## Rb2CrCl2Br2 (space group #139), alternating spin-up and spin-down (101) planes
HSE06 hybrid DFT results
largest atomic spin magnetic moment: 3.673 μB

## CoFCl (space group #11), ↑↑↓↓ spin order
DFT-LDA results
largest atomic spin magnetic moment: 2.385 μB
energy relative to the state initialized with parallel spins: 125.9 meV per Co atom

## Cr2Al (space group P-3m1), spins 120° spiral
DFT (PBEsol) results
largest atomic spin magnetic moment: 0.000 μB
E − E(FM start): 0.003 meV per Cr atom
density of states within about 0.4 eV of the Fermi energy: 0.637 states/eV per atom
experimental value: Cr2Al (I4/mmm): ordered moment 0.95 μB (for Cr)

## NaCrSe2 (space group #164)
HSE06 hybrid DFT results
largest atomic spin magnetic moment: 3.116 μB
experimental value: NaCrSe2 (R-3m): ordered moment 2.36 μB (for Cr, powder neutron diffraction)

## BiFe2AlO6 (space group #123)
HSEsol results
largest atomic spin magnetic moment: 4.039 μB

## Mo3InO9 (space group #183)
HSE06 hybrid DFT results
largest atomic spin magnetic moment: 0.358 μB

## Pb2MnO3 (space group P-3m1), on the lattice of Ba2MnO3
DFT (PBEsol) results
largest atomic spin magnetic moment: 4.279 μB

## stibivanite-2M (Sb2VO5), alternating spin-up and spin-down (001) planes
LAK results
largest atomic spin magnetic moment: 1.014 μB

## PbNi2Cl6 (space group #162)
PBEsol+SOC results
largest atomic spin magnetic moment: 1.426 μB
max. abs. orbital moment on a single atom: 0.146 μB

## CuCr4AlSe8 (space group F-43m), +2% uniaxial strain along [110]
DFT (PBEsol) results
largest atomic spin magnetic moment: 2.763 μB
E(ε) − E(0): 2.085 meV/atom
σ (uniaxial, tension positive): 1.801 GPa

## VWMoSe6 (space group P3m1)
DFT (PBEsol) results
largest atomic spin magnetic moment: 0.000 μB

## CrIBr2 (space group #5), alternating spin-up and spin-down (001) planes
TASK results
largest atomic spin magnetic moment: 3.430 μB

## Cr4PdAlS8 (space group #216), parallel spins
r2SCAN meta-GGA results
largest atomic spin magnetic moment: 2.814 μB

## CdCo3O4 (space group #166)
DFT (PBEsol) results
largest atomic spin magnetic moment: 2.355 μB
density of states within about 0.4 eV of the Fermi energy: 1.062 states/eV per atom

## HgCoC4N4Se4 (space group #82)
DFT (PBEsol) results
largest atomic spin magnetic moment: 2.250 μB

## C6H14Cl4CoP2 (space group #14)
HSE06+D3 results
largest atomic spin magnetic moment: 2.640 μB

## CsNa2Mn2F7 (space group #139)
PBE+U results
largest atomic spin magnetic moment: 4.650 μB

## TlCdCrBr6 (space group #149), lattice fixed to that of TlCdCrCl6
DFT (PBEsol) results
largest atomic spin magnetic moment: 2.852 μB
magnetocrystalline anisotropy energy (MAE, easy axis positive): -0.013 meV/atom
MCA energy density (+ easy axis, − easy plane): -0.078 MJ/m³
orbital magnetic moment of the most magnetic element: 0.018 μB

## DyCu2Si2 (space group #139), under uniaxial strain of +2% in the [001] direction
DFT-LDA results
largest atomic spin magnetic moment: 4.717 μB
experimental value: unstrained DyCu2Si2 (I4/mmm): ordered moment 8.3 μB (for Dy)

## SrVF6 (space group #166)
PBEsol+SOC results
largest atomic spin magnetic moment: 0.949 μB
max. abs. orbital moment on a single atom: 0.078 μB

## MnPdPtO6 (space group P-31m)
r2SCAN meta-GGA results
remark: not the ground state
largest atomic spin magnetic moment: 3.044 μB

## NiLi2Mn2O6 (space group R3)
r2SCAN meta-GGA results
largest atomic spin magnetic moment: 2.811 μB

## BaVS3 (space group Pm-3m), at 4 GPa
r2SCAN meta-GGA results
remark: doubtful
largest atomic spin magnetic moment: 1.024 μB

## ScVTa2O8 (space group #3)
r2SCAN meta-GGA results
largest atomic spin magnetic moment: 1.828 μB